Calculated properties

[hybrid DFT (HSE06)] h-BN in P63/mmc, C on B's site next to a vacancy of B, at the measured lattice, charge -1, spin 1/2, about Cs symmetry, nucleus: B with 3 N at 1.39 to 1.47 Å, 1.39 Å from the atom with the most spin: nuclear quadrupole coupling constant of ¹¹B = 3.63 MHz, quadrupolar asymmetry parameter η_Q = 0.37, Voronoi atomic spin population ρ = -0.004 electrons, l = 0 projected spin population in the atom's PAW sphere = -0.002 electrons, p-orbital spin population in the atom's PAW sphere = -0.008 electrons